DFT results

| formula | theory | remark | result |
|---|---|---|---|
| film of cubic ZrO2 (111) on cuprite Cu2O (111) | r2SCAN+rVV10 | - | work of separation (WoS) 1.30 J/m2; shortest film–substrate distance 1.92 Å; dipole potential step across the interface 0.0614 eV |
| film of cubic BaS (100) on hexagonal BaAgP (10-10) | r2SCAN+rVV10 | - | work of separation (WoS) 0.697 J/m2; shortest film–substrate distance 2.47 Å; dipole potential step across the interface -0.791 eV |
| C2/m TaAs2(20-1) on Fm-3m CoSi2(111) | r2SCAN+rVV10 | - | work of separation (WoS) 1.88 J/m2; shortest film–substrate distance 2.36 Å; Φ(TaAs2) − Φ(CoSi2) 0.239 eV |
| film of tetragonal TaP (101) on fcc Cu (111), coincidence cell 4 | r2SCAN+rVV10 | - | work of separation (WoS) 3.06 J/m2; shortest film–substrate distance 2.17 Å; Φ(TaP) − Φ(Cu) -0.278 eV |
| film of tetragonal W5Si3 (110) on cubic BAs (110) | r2SCAN+rVV10 | this method failed a lab check: work of separation | work of separation (WoS) 2.29 J/m2 |
| Pa-3 RuTe2(100) on P42/mnm MgH2(100) | r2SCAN+rVV10 | - | work of separation (WoS) 1.10 J/m2; shortest film–substrate distance 1.64 Å; dipole potential step across the interface 0.475 eV |
| film of hexagonal InN (10-10) on orthorhombic MoO3 (100) | r2SCAN+rVV10 | - | work of separation (WoS) 0.483 J/m2; shortest film–substrate distance 2.26 Å; dipole potential step across the interface -1.46 eV |
| film of orthorhombic LaRh (010) on orthorhombic YGe3 (010) | r2SCAN+rVV10 | - | work of separation (WoS) 2.53 J/m2; shortest film–substrate distance 2.47 Å; Φ(LaRh) − Φ(YGe3) -2.17 eV |
| film of rhombohedral Ba2PCl (10-14) on orthorhombic Ca3AsN (100) | r2SCAN+rVV10 | - | work of separation (WoS) 0.598 J/m2; shortest film–substrate distance 2.77 Å; dipole potential step across the interface 0.457 eV |
| film of orthorhombic SiS2 (110) on delafossite CuCrO2 (11-20) | r2SCAN+rVV10 | - | work of separation (WoS) 0.472 J/m2; shortest film–substrate distance 2.46 Å; dipole potential step across the interface -0.568 eV |
| film of fcc Al (100) on orthorhombic Ba5Sb4 (100) | r2SCAN+rVV10 | this method failed a lab check: work of separation | work of separation (WoS) 1.17 J/m2 |
| film of tetragonal Sr2TiO4 (001) on cubic GaAs (100), coincidence cell 2 | r2SCAN+rVV10 | - | work of separation (WoS) 1.18 J/m2; shortest film–substrate distance 1.88 Å; dipole potential step across the interface -2.92 eV |
| Fddd SrN6(011) on Pn-3m Cu2O(110) | r2SCAN+rVV10 | - | work of separation (WoS) 0.669 J/m2; shortest film–substrate distance 1.83 Å; dipole potential step across the interface -0.115 eV |
| film of cubic VH2 (110) on cubic IrP3 (110) | r2SCAN+rVV10 | this method failed a lab check: work of separation | work of separation (WoS) 2.83 J/m2 |
| I4/mmm In(001) on Fm-3m LaTe(100) | r2SCAN+rVV10 | - | work of separation (WoS) 1.28 J/m2; shortest film–substrate distance 3.45 Å; Φ(In) − Φ(LaTe) 1.19 eV |
| film of L12 CuAu3 (100) on chalcopyrite AgInTe2 (001) | r2SCAN+rVV10 | this method failed a lab check: work of separation | work of separation (WoS) 1.78 J/m2 |
| C2/c SrGa4O7(100) on C2/c SrAl4O7(100) | r2SCAN+rVV10 | - | work of separation (WoS) 2.68 J/m2; shortest film–substrate distance 1.74 Å; dipole potential step across the interface -0.114 eV |
| film of rhombohedral Sb2Te3 (0001) on hexagonal BN (0001) | r2SCAN+rVV10 | - | work of separation (WoS) 0.280 J/m2; shortest film–substrate distance 3.81 Å; dipole potential step across the interface 0.266 eV |
| Im-3m Li(100) on Pm-3n Cr3Si(110), fit 3 | r2SCAN+rVV10 | - | work of separation (WoS) 2.32 J/m2; shortest film–substrate distance 2.51 Å; Φ(Li) − Φ(Cr3Si) -1.24 eV |
| film of orthorhombic Ba3P4 (010) on orthorhombic SrBi2Ta2O9 (100) | r2SCAN+rVV10 | - | work of separation (WoS) 1.06 J/m2; shortest film–substrate distance 2.49 Å; dipole potential step across the interface -1.05 eV |
| Fm-3m Au(111) on Pm-3m ZrRh3(111) | r2SCAN+rVV10 | - | work of separation (WoS) 3.44 J/m2; shortest film–substrate distance 2.85 Å; Φ(Au) − Φ(ZrRh3) 0.923 eV |
| film of orthorhombic ZrPtGe (100) on cubic CoSi2 (110) | r2SCAN+rVV10 | - | work of separation (WoS) 3.84 J/m2; shortest film–substrate distance 2.42 Å; Φ(ZrPtGe) − Φ(CoSi2) -1.36 eV |
| film of hexagonal Na3As (10-11) on ferroelectric orthorhombic HfO2 (100) | r2SCAN+rVV10 | - | work of separation (WoS) 0.703 J/m2; shortest film–substrate distance 2.32 Å; dipole potential step across the interface -1.56 eV |
| Ag (001) deposited on Ga-ended Ti2GaC (0001) | r2SCAN+rVV10 | - | interfacial cleavage energy 2.15 J/m2; interfacial work of adhesion (bounded above by 2γ of the metal) 2.15 J/m2; θc 48.9 degrees; separation between the metal and substrate slabs 2.02 Å |